Computed values

Ge4Se3S [P-1], N atom occupying a S lattice site (N_{S}), alloy with ordered site occupancies by hybrid DFT (HSE06) => distance from the N atom to its nearest neighbour, Ge (charge 0) 1.87 Å, displacement of the N atom from the lattice site (charge 0) 0.42 Å, distance from the N atom to its nearest neighbour, Ge (charge -1) 1.92 Å, displacement of the N atom from the lattice site (charge -1) 0.39 Å